[LDA] Hf0.5Zr0.5O2:Sb (Pca2₁, 6.25% cation-site substitution, 1.56% of O sites vacant for charge balance), fully relaxed (zero stress), one Hf15Zr15Sb2O63 SQS realization, single ferroelectric domain, Voigt axes 1 ∥ long lattice vector and 3 ∥ P counted from fluorite (remark: not checked against measurements): piezoelectric constant d33 = -2.7 pm/V, piezoelectric constant d31 = -1.3 pm/V, piezoelectric constant d32 = -2.5 pm/V, piezoelectric constant d15 = -2.3 pm/V, piezoelectric constant d24 = 8.2 pm/V, piezoelectric constant d33,f of a clamped film (along c) = -4.04 pm/V
[PBEsol] Hf0.5Zr0.5O2:La (Pca2₁, 6.25% cation-site substitution, 1.56% of O sites vacant for charge balance), fully relaxed (zero stress), one Hf15Zr15La2O63 SQS realization, single ferroelectric domain, Voigt axes 1 ∥ long lattice vector and 3 ∥ P counted from fluorite (remark: not checked against measurements): piezoelectric constant d33 = -2.5 pm/V, piezoelectric constant d31 = -2.4 pm/V, piezoelectric constant d32 = -2.8 pm/V, piezoelectric constant d15 = -3.7 pm/V, piezoelectric constant d24 = 8.2 pm/V, piezoelectric constant d33,f of a clamped film (along c) = -4.28 pm/V
[PBEsol] polar orthorhombic (Pca21) HfO2 with Y on 12.5% of the cation sites and F on 6.25% of the anion sites, stress-free, one quasi-random Hf28Y4O60F4 cell, single domain, axis 1 the long one and 3 along the polarization as counted from fluorite (remark: not checked against measurements): piezoelectric constant d33 = -1.8 pm/V, piezoelectric constant d31 = -1.6 pm/V, piezoelectric constant d32 = -1.8 pm/V, piezoelectric constant d15 = -1.6 pm/V, piezoelectric constant d24 = 7.7 pm/V, piezoelectric constant d33,f of a clamped film (along c) = -2.94 pm/V
[PBEsol] ZnO (wurtzite), Na content 16.7% and Al content 16.7% of cation sites, fully relaxed, single Zn32Na8Al8O48 SQS, single domain (remark: the same calculation in r2SCAN+rVV10 missed its lab check; the gap is narrow, which makes responses unsure): piezoelectric constant d33 = 13.5 pm/V, piezoelectric constant d31 = -6.3 pm/V, piezoelectric constant d15 = -11.9 pm/V, piezoelectric constant d33,f of a clamped film (along c) = 6.91 pm/V
[PBEsol] wurtzite AlN containing 16.7 at.% dysprosium relative to total cations, fully relaxed, single Al40Dy8N48 SQS, single domain (remark: the same calculation in r2SCAN+rVV10 missed its lab check): piezoelectric constant d33 = 10.6 pm/V, piezoelectric constant d31 = -4.6 pm/V, piezoelectric constant d15 = -4.5 pm/V, piezoelectric constant d33,f of a clamped film (along c) = 6.68 pm/V
[LDA] wurtzite AlN with Sc on 41.7% of the cation sites, stress-free, one quasi-random Al28Sc20N48 cell, single domain (remark: uncertain, as one strain is very soft; functionals disagree widely): piezoelectric constant d33 = 96.4 pm/V
[r2SCAN] ZrO2:Cd (Pca2₁, 3.12% cation-site substitution, 1.56% of O sites vacant for charge balance), fully relaxed (zero stress), one Zr31CdO63 SQS realization, single ferroelectric domain, Voigt axes 1 ∥ long lattice vector and 3 ∥ P counted from fluorite (remark: not checked against measurements): piezoelectric constant d33 = -1.4 pm/V, piezoelectric constant d31 = -3.2 pm/V, piezoelectric constant d32 = -3.3 pm/V, piezoelectric constant d15 = -3.2 pm/V, piezoelectric constant d24 = 8.6 pm/V, piezoelectric constant d33,f of a clamped film (along c) = -3.39 pm/V
[LDA] wurtzite Al0.83Sc0.17N with La on 16.7% of the cation sites, stress-free, one quasi-random Al32Sc8La8N48 cell, single domain (remark: the same calculation in r2SCAN+rVV10 missed its lab check): piezoelectric constant d33 = 19.7 pm/V, piezoelectric constant d31 = -7.9 pm/V, piezoelectric constant d15 = -10.3 pm/V, piezoelectric constant d33,f of a clamped film (along c) = 11.13 pm/V
[r2SCAN] polar Pca2₁ Hf0.5Zr0.5O2 with cation-site fractions of 6.25% La and 6.25% Ta, fully relaxed (zero stress), one Hf14Zr14La2Ta2O64 SQS realization, single ferroelectric domain, Voigt axes 1 ∥ long lattice vector and 3 ∥ P counted from fluorite (remark: not checked against measurements): piezoelectric constant d33 = -2.3 pm/V, piezoelectric constant d31 = -5.5 pm/V, piezoelectric constant d32 = -1.7 pm/V, piezoelectric constant d15 = -4.3 pm/V, piezoelectric constant d24 = 8.2 pm/V, piezoelectric constant d33,f of a clamped film (along c) = -4.34 pm/V
[LDA] polar orthorhombic (Pca21) HfO2 with Zr on 25% of the cation sites, stress-free, one quasi-random Hf24Zr8O64 cell, single domain, axis 1 the long one and 3 along the polarization as counted from fluorite (remark: not checked against measurements): piezoelectric constant d33 = -2.8 pm/V, piezoelectric constant d31 = -1.2 pm/V, piezoelectric constant d32 = -2.0 pm/V, piezoelectric constant d15 = -1.7 pm/V, piezoelectric constant d24 = 7.7 pm/V, piezoelectric constant d33,f of a clamped film (along c) = -3.89 pm/V
[LDA] Hf0.5Zr0.5O2:Ba (Pca2₁, 6.25% cation-site substitution, 3.12% of O sites vacant for charge balance), fully relaxed (zero stress), one Hf15Zr15Ba2O62 SQS realization, single ferroelectric domain, Voigt axes 1 ∥ long lattice vector and 3 ∥ P counted from fluorite (remark: not checked against measurements): piezoelectric constant d33 = -3.9 pm/V, piezoelectric constant d31 = -0.2 pm/V, piezoelectric constant d32 = -4.6 pm/V, piezoelectric constant d15 = -2.3 pm/V, piezoelectric constant d24 = 6.2 pm/V, piezoelectric constant d33,f of a clamped film (along c) = -5.43 pm/V
[LDA] wurtzite-type AlN with scandium on 16.7% of the cation sites, filling adjoining basal planes sequentially, Al40Sc8N48 supercell, cell relaxed to zero stress, no domain walls: piezoelectric constant d33 = 8.6 pm/V, piezoelectric constant d31 = -3.5 pm/V, piezoelectric constant d15 = -4.3 pm/V, piezoelectric constant d33,f of a clamped film (along c) = 5.65 pm/V
[LDA] polar orthorhombic (Pca21) ZrO2 with V on 12.5% of the cation sites and compensating vacancies on 3.12% of the cation sites, stress-free, one quasi-random Zr27V4O64 cell, single domain, axis 1 the long one and 3 along the polarization as counted from fluorite (remark: not checked against measurements; uncertain, as one strain is very soft): piezoelectric constant d33 = -3.0 pm/V, piezoelectric constant d31 = -2.4 pm/V, piezoelectric constant d32 = -4.4 pm/V, piezoelectric constant d15 = -4.3 pm/V, piezoelectric constant d24 = 14.4 pm/V
[HSE06] Ga,Sc-codoped polar orthorhombic (Pca2_1) ZrO2 with Ga on 3.12% and Sc on 3.12% of the cation sites and compensating vacancies on 1.56% of the O sites, fully relaxed (zero stress), one Zr30GaScO63 SQS realization, single ferroelectric domain, Voigt axes 1 ∥ long lattice vector and 3 ∥ P counted from fluorite (remark: not checked against measurements): piezoelectric constant d33 = -1.0 pm/V, piezoelectric constant d31 = -4.2 pm/V, piezoelectric constant d32 = -2.6 pm/V, piezoelectric constant d15 = -4.0 pm/V, piezoelectric constant d24 = 8.9 pm/V, piezoelectric constant d33,f of a clamped film (along c) = -2.89 pm/V
[PBEsol] polar orthorhombic (Pca21) HfO2 with Lu on 3.12% of the cation sites and Ta on 3.12% of the cation sites, stress-free, one quasi-random Hf30LuTaO64 cell, single domain, axis 1 the long one and 3 along the polarization as counted from fluorite (remark: not checked against measurements): piezoelectric constant d33 = -2.0 pm/V, piezoelectric constant d31 = -2.8 pm/V, piezoelectric constant d32 = -1.8 pm/V, piezoelectric constant d15 = -2.6 pm/V, piezoelectric constant d24 = 7.7 pm/V, piezoelectric constant d33,f of a clamped film (along c) = -3.45 pm/V
[r2SCAN+rVV10] wurtzite AlN with Zn on 25% of the cation sites and Hf on 25% of the cation sites, stress-free, one quasi-random Al24Zn12Hf12N48 cell, single domain (remark: this method missed its lab check): piezoelectric constant d33 = 26.7 pm/V, piezoelectric constant d31 = -9.3 pm/V, piezoelectric constant d15 = -3.3 pm/V, piezoelectric constant d33,f of a clamped film (along c) = 14.74 pm/V
[HSE06] AlN (wurtzite), Ca content 12.5% and Zr content 12.5% of cation sites, fully relaxed, single Al36Ca6Zr6N48 SQS, single domain (remark: the same calculation in r2SCAN+rVV10 missed its lab check): piezoelectric constant d33 = 13.5 pm/V, piezoelectric constant d31 = -5.1 pm/V, piezoelectric constant d15 = -3.0 pm/V, piezoelectric constant d33,f of a clamped film (along c) = 8.41 pm/V
[PBEsol] wurtzite Al0.67Sc0.33N containing 12.5 at.% gadolinium relative to total cations, fully relaxed, single Al26Sc16Gd6N48 SQS, single domain (remark: the same calculation in r2SCAN+rVV10 missed its lab check): piezoelectric constant d33 = 36.9 pm/V, piezoelectric constant d31 = -13.9 pm/V, piezoelectric constant d15 = -3.0 pm/V, piezoelectric constant d33,f of a clamped film (along c) = 16.35 pm/V
[r2SCAN+rVV10] ZrO2:Co (Pca2₁, 3.12% cation-site substitution, 1.56% of O sites vacant for charge balance), fully relaxed (zero stress), one Zr31CoO63 SQS realization, single ferroelectric domain, Voigt axes 1 ∥ long lattice vector and 3 ∥ P counted from fluorite (remark: not checked against measurements): piezoelectric constant d33 = -2.3 pm/V, piezoelectric constant d31 = -2.3 pm/V, piezoelectric constant d32 = -3.6 pm/V, piezoelectric constant d15 = -3.1 pm/V, piezoelectric constant d24 = 8.6 pm/V, piezoelectric constant d33,f of a clamped film (along c) = -4.14 pm/V
[r2SCAN] polar o-HfO2 (Pca2_1) with a cation sublattice that is 12.5% V and 3.12% vacant, the vacancies compensating the V, fully relaxed (zero stress), one Hf27V4O64 SQS realization, single ferroelectric domain, Voigt axes 1 ∥ long lattice vector and 3 ∥ P counted from fluorite (remark: not checked against measurements): piezoelectric constant d33 = -3.3 pm/V, piezoelectric constant d31 = -10.3 pm/V, piezoelectric constant d32 = 0.0 pm/V, piezoelectric constant d15 = -10.2 pm/V, piezoelectric constant d24 = 9.0 pm/V, piezoelectric constant d33,f of a clamped film (along c) = -5.07 pm/V
[LDA] polar Pca2₁ Hf0.5Zr0.5O2 with cation-site fractions of 6.25% Y and 6.25% Ta, fully relaxed (zero stress), one Hf14Zr14Y2Ta2O64 SQS realization, single ferroelectric domain, Voigt axes 1 ∥ long lattice vector and 3 ∥ P counted from fluorite (remark: not checked against measurements): piezoelectric constant d33 = -3.2 pm/V, piezoelectric constant d31 = -1.2 pm/V, piezoelectric constant d32 = -2.2 pm/V, piezoelectric constant d15 = -1.7 pm/V, piezoelectric constant d24 = 8.6 pm/V, piezoelectric constant d33,f of a clamped film (along c) = -4.34 pm/V
[PBEsol] wurtzite GaN with Ca on 8.33% of the cation sites and Ta on 4.17% of the cation sites, stress-free, one quasi-random Ga42Ca4Ta2N48 cell, single domain (remark: the same calculation in r2SCAN+rVV10 missed its lab check): piezoelectric constant d33 = 4.8 pm/V, piezoelectric constant d31 = -2.2 pm/V, piezoelectric constant d15 = -3.7 pm/V, piezoelectric constant d33,f of a clamped film (along c) = 3.27 pm/V
[LDA] wurtzite Zn0.67Mg0.33O with La on 8.33% of the cation sites and compensating vacancies on 4.17% of the cation sites, stress-free, one quasi-random Zn26Mg16La4O48 cell, single domain (remark: the same calculation in r2SCAN+rVV10 missed its lab check): piezoelectric constant d33 = 19.1 pm/V, piezoelectric constant d31 = -9.3 pm/V, piezoelectric constant d15 = -22.9 pm/V, piezoelectric constant d33,f of a clamped film (along c) = 8.54 pm/V
[r2SCAN] GaN (wurtzite), Be content 12.5% and Ti content 12.5% of cation sites, fully relaxed, single Ga36Be6Ti6N48 SQS, single domain (remark: the same calculation in r2SCAN+rVV10 missed its lab check): piezoelectric constant d33 = 3.9 pm/V, piezoelectric constant d31 = -1.6 pm/V, piezoelectric constant d15 = -1.7 pm/V, piezoelectric constant d33,f of a clamped film (along c) = 2.89 pm/V
[LDA] HfO2:B (Pca2₁, 6.25% cation-site substitution, 1.56% of O sites vacant for charge balance), fully relaxed (zero stress), one Hf30B2O63 SQS realization, single ferroelectric domain, Voigt axes 1 ∥ long lattice vector and 3 ∥ P counted from fluorite (remark: not checked against measurements): piezoelectric constant d33 = -2.1 pm/V, piezoelectric constant d31 = -1.4 pm/V, piezoelectric constant d32 = -1.7 pm/V, piezoelectric constant d15 = -0.5 pm/V, piezoelectric constant d24 = 7.0 pm/V, piezoelectric constant d33,f of a clamped film (along c) = -3.11 pm/V
[r2SCAN+rVV10] polar orthorhombic (Pca21) HfO2 with Lu on 6.25% of the cation sites and compensating vacancies on 1.56% of the O sites, stress-free, one quasi-random Hf30Lu2O63 cell, single domain, axis 1 the long one and 3 along the polarization as counted from fluorite (remark: not checked against measurements): piezoelectric constant d33 = -2.0 pm/V, piezoelectric constant d31 = -2.0 pm/V, piezoelectric constant d32 = -1.9 pm/V, piezoelectric constant d15 = -2.1 pm/V, piezoelectric constant d24 = 6.6 pm/V, piezoelectric constant d33,f of a clamped film (along c) = -3.21 pm/V
[LDA] wurtzite Al0.67Sc0.33N with Zn on 8.33% of the cation sites and Ti on 8.33% of the cation sites, stress-free, one quasi-random Al24Sc16Ti4Zn4N48 cell, single domain (remark: the same calculation in r2SCAN+rVV10 missed its lab check; uncertain, as one strain is very soft; functionals disagree widely): piezoelectric constant d33 = 167.7 pm/V
[PBEsol] wurtzite GaN with Sc on 16.7% of the cation sites, with the dopants filling whole columns along c, stress-free, Ga40Sc8N48 cell, single domain (remark: the same calculation in r2SCAN+rVV10 missed its lab check): piezoelectric constant d33 = 5.6 pm/V, piezoelectric constant d31 = -2.5 pm/V, piezoelectric constant d15 = -3.5 pm/V, piezoelectric constant d33,f of a clamped film (along c) = 3.86 pm/V
[r2SCAN+rVV10] polar orthorhombic (Pca21) HfO2 with Tb on 12.5% of the cation sites and compensating vacancies on 3.12% of the O sites, stress-free, one quasi-random Hf28Tb4O62 cell, single domain, axis 1 the long one and 3 along the polarization as counted from fluorite (remark: not checked against measurements): piezoelectric constant d33 = -1.3 pm/V, piezoelectric constant d31 = 2.3 pm/V, piezoelectric constant d32 = -3.3 pm/V, piezoelectric constant d15 = 4.7 pm/V, piezoelectric constant d24 = 8.3 pm/V, piezoelectric constant d33,f of a clamped film (along c) = -1.77 pm/V
[r2SCAN] wurtzite Al0.67Sc0.33N with Y on 16.7% of the cation sites, stress-free, one quasi-random Al24Sc16Y8N48 cell, single domain (remark: the same calculation in r2SCAN+rVV10 missed its lab check): piezoelectric constant d33 = 37.2 pm/V, piezoelectric constant d31 = -13.8 pm/V, piezoelectric constant d15 = -2.5 pm/V, piezoelectric constant d33,f of a clamped film (along c) = 16.52 pm/V
[r2SCAN] HfO2:Ni (Pca2₁, 3.12% cation-site substitution, 1.56% of O sites vacant for charge balance), fully relaxed (zero stress), one Hf31NiO63 SQS realization, single ferroelectric domain, Voigt axes 1 ∥ long lattice vector and 3 ∥ P counted from fluorite (remark: not checked against measurements): piezoelectric constant d33 = -1.4 pm/V, piezoelectric constant d31 = -3.5 pm/V, piezoelectric constant d32 = -1.8 pm/V, piezoelectric constant d15 = -3.3 pm/V, piezoelectric constant d24 = 6.5 pm/V, piezoelectric constant d33,f of a clamped film (along c) = -2.90 pm/V
[r2SCAN+rVV10] GaN (wurtzite), Ca content 8.33% and Ti content 8.33% of cation sites, fully relaxed, single Ga40Ca4Ti4N48 SQS, single domain (remark: this method missed its lab check): piezoelectric constant d33 = 5.2 pm/V, piezoelectric constant d31 = -2.1 pm/V, piezoelectric constant d15 = -3.8 pm/V, piezoelectric constant d33,f of a clamped film (along c) = 3.72 pm/V